[r²SCAN+SOC] Ti6AlGa2N3 (C2/m), on the lattice of Zr6AlGa2N3: density of electronic states g(E) within roughly 0.4 eV on either side of the Fermi level = 0.620 states/eV per atom